Compound & Case & Method & Remark & Result \\
\hline
m-HfO2 & defect pair of a La substitutional on Hf and a C substitutional on O, at the O site with 4 Hf neighbors (average distance 2.20 Å), spin moment 0 μB in the -1 charge state and 1 μB in the -2 charge state, with the -2 charge state in a metastable structure & r²SCAN + one-dimensional multiphonon theory with HSE06 coupling & a lower electronic state was found; such values missed their lab check badly, and real capture can be far faster & direct multiphonon-emission cross section for conduction-band electron capture at 300 K, q = -1 8.2e-19 cm² \\
alpha-Al2O3 & native Al interstitial, overall spin moment 1 μB when the defect charge is +2, 0 μB when it is +1 & DD-r²SCAN + one-dimensional multiphonon theory with HSE06 coupling & one charge is never the lowest (negative U); from an extrapolated curve; near or past the s-wave limit, so it only shows fast capture; such values missed their lab check badly, and real capture can be far faster & direct multiphonon-emission cross section for conduction-band electron capture at 300 K, q = +2 6.3e-13 cm² \\